First-principles data

Task: estimate the r2SCAN meta-GGA result for KC2Sb [#11].
Answer: G-modulus 27 GPa and Young's modulus 64 GPa

Task: estimate the DFT (PBEsol) result for scheelite-type yttrium orthovanadate.
Answer: G-modulus 61 GPa and Young's modulus 161 GPa
In the lab, YVO4 (I41/amd) shows a Young's modulus of 133 GPa.

Q: What does r²SCAN+rVV10 give for NaMgSb [#129]?
A: The G-modulus is 18 GPa and the Young's modulus is 46 GPa.

Q: What does r2SCAN meta-GGA give for Ni8IrAl8Si2 [#160]?
A: The G-modulus is 82 GPa and the Young's modulus is 213 GPa.